Calculated properties

At the PBEsol on r2SCAN geometries level, vacancy-mediated bismuth diffusion in ruthenium aluminide (RuAl) (Pm-3m) (substituting for Al, as a complex with a vacant Al site) (remark: the same calculation in r2SCAN missed its lab check; a structure wasn't relaxed in its final electronic state; an upper bound; the vacancy wasn't relaxed in its final electronic state) shows an Ea for diffusion at constant cv of 2.89 eV.
At the PBEsol on r2SCAN geometries level, vacancy-mediated cadmium diffusion in purple gold (AuAl2) (Fm-3m) (substituting for Al, as a complex with a vacant Al site) (remark: the same calculation in r2SCAN missed its lab check) shows an Ea for diffusion at constant cv of 0.91 eV.
At the RPBE on r2SCAN geometries level, vacancy-mediated platinum diffusion in tantalum mononitride (TaN) (P-6m2) (substituting for N, as a complex with a vacant N site) (remark: the same calculation in r2SCAN missed its lab check; an upper bound) shows an Ea for diffusion at constant cv of 2.91 eV.
According to RPBE on r2SCAN geometries, vacancy-mediated germanium diffusion in Al3Ni2 (P-3m1) (substituting for Al, as a complex with a vacant Al site) (remark: the same calculation in r2SCAN missed its lab check; an upper bound) has an Ea for diffusion at constant cv of 0.62 eV.
At the optB86b-vdW on r2SCAN geometries level, vacancy-mediated germanium diffusion in tantalum hemicarbide (Ta2C) (P-3m1) (substituting for Ta, as a complex with a vacant Ta site) (remark: the same calculation in r2SCAN missed its lab check) shows an Ea for diffusion at constant cv of 2.75 eV.
At the PBEsol on r2SCAN geometries level, vacancy-mediated rhenium diffusion in titanium silicocarbide (Ti3SiC2) (P6_3/mmc) (substituting for Si, as a complex with a vacant Si site) (remark: the same calculation in r2SCAN missed its lab check) shows an Ea for diffusion at constant cv of 0.79 eV.
At the PBEsol on r2SCAN geometries level, vacancy-mediated indium diffusion in niobium mononitride (NbN) (P-6m2) (substituting for N, as a complex with a vacant N site) (remark: the same calculation in r2SCAN missed its lab check) shows an Ea for diffusion at constant cv of 2.41 eV.
At the RPBE on r2SCAN geometries level, Be migration by the vacancy mechanism in RuTi (Pm-3m) (on Ti's site, paired with a vacancy of Ti) (remark: the same calculation in r2SCAN missed its lab check; may not be converged with the cell's size; an upper bound) shows an Ea for diffusion at constant cv of 2.83 eV.
At the optB86b-vdW on r2SCAN geometries level, vacancy-mediated vanadium diffusion in zirconium disilicide (ZrSi2) (Cmcm) (substitutional on the Zr site, bound to V_Zr, lattice parameters c < a < b) (remark: the same calculation in r2SCAN missed its lab check; an upper bound) shows an Ea for diffusion at constant cv of 4.22 eV.
At the DFT (r2SCAN) level, vacancy-mediated silicon diffusion in molybdenum monocarbide (MoC) (P-6m2) (substituting for Mo, as a complex with a vacant Mo site) (remark: this method missed its lab check) shows an Ea for diffusion at constant cv of 1.90 eV.
According to optB86b-vdW on r2SCAN geometries, vacancy-mediated scandium diffusion in nickel monoaluminide (NiAl) (Pm-3m) (substituting for Al, as a complex with a vacant Al site) (remark: the same calculation in r2SCAN missed its lab check; an upper bound) has an Ea for diffusion at constant cv of 1.63 eV.
According to optB86b-vdW on r2SCAN geometries, vacancy-mediated chromium diffusion in vanadium mononitride (VN) (P-6m2) (V-site substitutional–vacancy pair, vacancy also on the V site) (remark: the same calculation in r2SCAN missed its lab check) has an Ea for diffusion at constant cv of 2.74 eV.
At the optB86b-vdW on r2SCAN geometries level, vacancy-mediated cobalt diffusion in iridium dioxide (IrO2) (P4_2/mnm) (substituting for Ir, as a complex with a vacant Ir site) (remark: the same calculation in r2SCAN missed its lab check; a lower path may be missing) shows an Ea for diffusion at constant cv of 4.07 eV.
At the optB86b-vdW on r2SCAN geometries level, Au migration by the vacancy mechanism in Ni3Si (Pm-3m) (on Ni's site, paired with a vacancy of Ni) (remark: the same calculation in r2SCAN missed its lab check; an upper bound) shows an Ea for diffusion at constant cv of 0.83 eV.
According to DFT (r2SCAN), vacancy-mediated calcium diffusion in rhodium aluminide (RhAl) (Pm-3m) (substituting for Al, as a complex with a vacant Al site) (remark: this method missed its lab check; an upper bound) has an Ea for diffusion at constant cv of 2.08 eV.
At the PBEsol on r2SCAN geometries level, vacancy-mediated sodium diffusion in molybdenum phosphide (MoP) (P-6m2) (substituting for Mo, as a complex with a vacant Mo site) (remark: the same calculation in r2SCAN missed its lab check; a structure wasn't relaxed in its final electronic state) shows an Ea for diffusion at constant cv of 3.86 eV.
According to RPBE on r2SCAN geometries, vacancy-mediated rhodium diffusion in AlCTa2 (P6_3/mmc) (substituting for Al, as a complex with a vacant Al site) (remark: the same calculation in r2SCAN missed its lab check) has an Ea for diffusion at constant cv of 0.85 eV.
At the DFT (r2SCAN) level, Mg migration by the vacancy mechanism in RhSi (Pnma) (on Si's site, paired with a vacancy of Si, axes b < a < c) (remark: this method missed its lab check) shows an Ea for diffusion at constant cv of 0.76 eV.
At the PBEsol on r2SCAN geometries level, vacancy-mediated osmium diffusion in zirconium mononitride (ZrN) (Fm-3m) (substituting for N, as a complex with a vacant N site) (remark: the same calculation in r2SCAN missed its lab check) shows an Ea for diffusion at constant cv of 3.13 eV.
According to RPBE on r2SCAN geometries, vacancy-mediated magnesium diffusion in Al3Ru2 (I4/mmm) (substituting for Ru, as a complex with a vacant Ru site) (remark: the same calculation in r2SCAN missed its lab check; an upper bound) has an Ea for diffusion at constant cv of 2.60 eV.
At the DFT (r2SCAN) level, vacancy-mediated nickel diffusion in CNTi2 (I4_1/amd) (ordered-alloy cell, substitutional defect at Ti as a complex with a Ti monovacancy) (remark: this method missed its lab check) shows an Ea for diffusion at constant cv of 3.48 eV.
At the DFT (r2SCAN) level, vacancy-mediated bismuth diffusion in platinum dialuminide (PtAl2) (Fm-3m) (substituting for Al, as a complex with a vacant Al site) (remark: this method missed its lab check) shows an Ea for diffusion at constant cv of 0.53 eV.
According to optB86b-vdW on r2SCAN geometries, vacancy-mediated sodium diffusion in molybdenum mononitride (MoN) (Pnma) (substituting for Mo, with an Mo vacancy partner, cell setting b < c < a) (remark: the same calculation in r2SCAN missed its lab check; the perfect host can distort, which makes this less sure; a structure wasn't relaxed in its final electronic state) has an Ea for diffusion at constant cv of 2.72 eV.
At the PBEsol on r2SCAN geometries level, Cr migration by the vacancy mechanism in MoSi2 (I4/mmm) (on Mo's site, paired with a vacancy of Mo) (remark: the same calculation in r2SCAN missed its lab check; may not be converged with the cell's size; an upper bound) shows an Ea for diffusion at constant cv of 6.20 eV.
At the DFT (r2SCAN) level, vacancy-mediated cadmium diffusion in hafnium monocarbide (HfC) (Fm-3m) (substituting for C, as a complex with a vacant C site) (remark: this method missed its lab check) shows an Ea for diffusion at constant cv of 3.73 eV.
According to PBEsol on r2SCAN geometries, vacancy-mediated vanadium diffusion in ruthenium monosilicide (RuSi) (Pm-3m) (substituting for Ru, as a complex with a vacant Ru site) (remark: the same calculation in r2SCAN missed its lab check; an upper bound) has an Ea for diffusion at constant cv of 3.47 eV.
According to PBEsol on r2SCAN geometries, vacancy-mediated osmium diffusion in palladium silicide (Pd2Si) (P-62m) (substituting for Pd, as a complex with a vacant Pd site) (remark: the same calculation in r2SCAN missed its lab check) has an Ea for diffusion at constant cv of 1.43 eV.
At the DFT (r2SCAN) level, vacancy-mediated chromium diffusion in N3Nb4 (I4/mmm) (substituting for Nb, as a complex with a vacant Nb site) (remark: this method missed its lab check) shows an Ea for diffusion at constant cv of 3.31 eV.
At the optB86b-vdW on r2SCAN geometries level, vacancy-mediated titanium diffusion in iridium monosilicide (IrSi) (Pnma) (substitutional on the Ir site, paired with an Ir vacancy, b < a < c setting) (remark: the same calculation in r2SCAN missed its lab check; an upper bound) shows an Ea for diffusion at constant cv of 2.74 eV.
According to DFT (r2SCAN), vacancy-mediated magnesium diffusion in AlNTi2 (P6_3/mmc) (substituting for Al, as a complex with a vacant Al site) (remark: this method missed its lab check) has an Ea for diffusion at constant cv of 0.85 eV.
According to optB86b-vdW on r2SCAN geometries, vacancy-mediated gallium diffusion in AlOs (Pm-3m) (substituting for Al, as a complex with a vacant Al site) (remark: the same calculation in r2SCAN missed its lab check; an upper bound) has an Ea for diffusion at constant cv of 3.41 eV.
According to DFT (r2SCAN), vacancy-mediated ruthenium diffusion in titanium disilicide (TiSi2) (Cmcm) (Ti-site substitution plus Ti vacancy, a < c < b cell convention) (remark: this method missed its lab check; an upper bound) has an Ea for diffusion at constant cv of 4.24 eV.